| Compound | Space group | Case | Method | Formation energy per atom [eV per atom] |
|---|---|---|---|---|
| NbP | P-6m2, no. 187 | - | r²SCAN | -1.10 |
| Ni7Fe | P4/mmm, no. 123 | - | r²SCAN | -0.06 |
| CaAl2Si2-type Mg2BaAs2 | - | - | r2SCAN+rVV10 | -1.15 |
| MnCuTeO6 | Pc, no. 7 | - | r²SCAN | -1.28 |
| Ac2MnO5 | Pnma | - | r2SCAN+rVV10 | -3.21 |
| Ca2H3Cl | P-3m1, no. 164 | - | r²SCAN | -1.20 |
| Ga2Co4FeV | R-3m, no. 166 | - | r²SCAN | -0.28 |
| NiMgLa2O6 | R-3, no. 148 | - | HSE | -2.63 |
| AlScMgO4 | R3m, no. 160 | - | r²SCAN | -3.38 |
| Ga2GeTe | I-42d, no. 122 | - | r2SCAN+rVV10 | -0.23 |
| tetragonal Ru2Si3 | - | - | HSE | -0.78 |
| Cu8Mn | I4/mmm, no. 139 | - | r²SCAN | 0.00 |
| PdSr2O3 | Immm, no. 71 | - | r2SCAN+rVV10 | -2.35 |
| Pt2SrO6 | P-31m, no. 162 | no spin | r²SCAN | -1.13 |
| Ba4Nd2Cu6O13 | Pmmm | - | r²SCAN | -2.06 |
| BeCd3Te4 | P-43m, no. 215 | - | r2SCAN+rVV10 | -0.47 |